crystal	space group	system	theory	remark	result
amorphous Hf0.5Zr0.5O2 on amorphous SiO2	-	Zr atom (bonded to 6 O at 2.03 to 2.49 Å; 3.9 Å from the defect's centre; 6.0 Å into the amorphous Hf0.5Zr0.5O2 from the interface) at interstitial H (charge +2; spin moment 1 μB; 5.0 Å into the amorphous Hf0.5Zr0.5O2 from the interface) in a stack	HSE06 ΔSCF	atoms' shifts narrowly missed their lab check; one small model of the interface; the mean of any spin-split line	Zr 3d binding energy shift with respect to the same atom without the defect 0.28 eV
monoclinic ZrO₂	No. 14	Cl–Ga defect pair (Cl_O–Ga_Zr), charge -2, on the O site with 3 Zr at 2.05 to 2.16 Å, atom: Zr with 6 O at 2.10 to 2.30 Å, 1 Ga at 2.87 Å and 1 Cl at 2.88 Å, 2.1 Å from the defect	PBEsol ΔSCF on r²SCAN geometries	such values missed their lab check, which had only other elements	Zr 3d core-level binding energy shift from the defect-free crystal -0.58 eV